{"formula": "free-standing brookite TiO2 nanosheet with (100) faces and 6 cation layers", "case": "hkl in the 9.2 × 5.4 × 5.1 Å cell setting, 4 H2O/28 Å² adsorbed on each face", "xc": "r²SCAN+rVV10", "remark": "not checked against measurements", "surface stress along the cell's 5.12 Å edge (positive if tensile) [N/m]": -3.62, "surface stress perpendicular to the cell's 5.12 Å edge (positive if tensile) [N/m]": -0.08, "magnitude of the shear surface stress along the cell's 5.12 Å edge [N/m]": 0.00}